Computed values

We ran HSE06 ΔSCF on r2SCAN geometries on the Zr-N pair (Zr_Hf–Nᵢ) in m-hafnium dioxide (charge -1, on the O site with 3 Hf at 2.04 to 2.14 Å, atom: O with 1 N at 1.51 Å, 2 Hf at 2.10 to 2.30 Å and 1 Zr at 2.19 Å, 1.5 Å from the defect) (remark: such values missed their lab check) and found that its oxygen 1s core-electron binding energy minus its value at the same site in the defect-free lattice is 1.32 eV and its O 1s XPS chemical shift vs. the mean of all oxygen sites in the defect-free crystal is 1.06 eV.

When a surface O atom (bonded to Si, and to In of the adsorbate; accepting an H bond from O; 0.3 Å below the adsorbate-free surface's top heavy atom) beside the adsorbed product of the step O-H* + InMe3 → O-InMe2* + CH4 on α-quartz-type SiO₂(10-10) with a vicinal silanol density of 7.6 per nm² (coverage 0.76 per nm²) is calculated with r2SCAN ΔSCF on r2SCAN+rVV10 geometries (remark: its lab check passed, but had no case like this; the product may have lower forms), the E_B(O 1s) (adsorbate-free surface E_vac = 0, calibrated to one experimental line) is 536.46 eV, the O 1s BE shift from the substrate signal is -1.66 eV, the initial-state term of ΔE_B(O 1s) relative to the substrate line is -1.11 eV and the core-hole screening contribution to the O 1s BE shift relative to the substrate signal is -0.55 eV.